Simulation summary

| compound | symmetry | case | theory | result |
|---|---|---|---|---|
| MgSc2HfO6 | R-3 | - | DFT-HSE06 | wavenumber of the lowest-lying optical phonon at the Brillouin zone centre (negative if imaginary) 135.1 cm-1 |
| Ag4Au2TaNbS8 | P-4m2 | - | SevenNet-0+D3(BJ) (machine-learned potential) | wavenumber of the lowest-lying optical phonon at the Brillouin zone centre (negative if imaginary) -26.52 cm-1 |
| Pt4S3Se5 | P3m1 | +3% (0001) biaxial strain | rVV10 | wavenumber of the lowest-lying optical phonon at the Brillouin zone centre (negative if imaginary) 26.66 cm-1 |
| LiZn2ScSe4 | I-42m | at 0.5 gigapascals | PBEsol0 | wavenumber of the lowest-lying optical phonon at the Brillouin zone centre (negative if imaginary) 67.52 cm-1 |
| Cr3Si-type Ta3Pt | - | - | EAM (force field) | wavenumber of the lowest-lying optical phonon at the Brillouin zone centre (negative if imaginary) 68.75 cm-1 |
| LiCaRuGa3 | R3m | +0.75% biaxial strain in the (0001) plane | DFT-HSE06 | wavenumber of the lowest-lying optical phonon at the Brillouin zone centre (negative if imaginary) 113.4 cm-1 |
| Sr2AgAl | Amm2 | - | DFT-PBEsol | wavenumber of the lowest-lying optical phonon at the Brillouin zone centre (negative if imaginary) 75.07 cm-1; electron-phonon interaction constant lambda 0.406; electron mean free path at 300 K 5.756 nm |
| ilmenite-type MnNiO3 | R-3 | -3% biaxial strain in the (0001) plane | DFT-r2SCAN | wavenumber of the lowest-lying optical phonon at the Brillouin zone centre (negative if imaginary) 202.4 cm-1 |
| MgLu2Ag | Fm-3m | - | PET-OMat-S (machine-learned potential) | wavenumber of the lowest-lying optical phonon at the Brillouin zone centre (negative if imaginary) 68.24 cm-1 |
| KRb3Cl4F4 | Amm2 | +5.4% [001]/[100] shear strain | DFT-r2SCAN | wavenumber of the lowest-lying optical phonon at the Brillouin zone centre (negative if imaginary) 46.78 cm-1 |
| Pt3SSe2Te3 | P3m1 | +2% strain applied along the [1-100] axis | r²SCAN+D3(BJ) | wavenumber of the lowest-lying optical phonon at the Brillouin zone centre (negative if imaginary) 28.71 cm-1 |
| YCuZnAl | R3m | - | PET-MAD-S 1.6 (machine-learned potential) | wavenumber of the lowest-lying optical phonon at the Brillouin zone centre (negative if imaginary) 123.7 cm-1 |
| CdSiBi2 | I-42d | +1% strain applied along the [100] axis | DFT (LDA) | wavenumber of the lowest-lying optical phonon at the Brillouin zone centre (negative if imaginary) 18.37 cm-1 |
| Hg2SSe | Pmm2 | - | DFT-r2SCAN | wavenumber of the lowest-lying optical phonon at the Brillouin zone centre (negative if imaginary) 11.76 cm-1 |
| NaK2AgO2 | I4/mmm | - | DFT-PBEsol | wavenumber of the lowest-lying optical phonon at the Brillouin zone centre (negative if imaginary) 79.76 cm-1; mean electronic dielectric constant ε∞ 3.579; n∞ (orientational average) 1.892 |
| Ti3Al2 | R-3m | - | DFT-PBEsol | wavenumber of the lowest-lying optical phonon at the Brillouin zone centre (negative if imaginary) 165.7 cm-1 |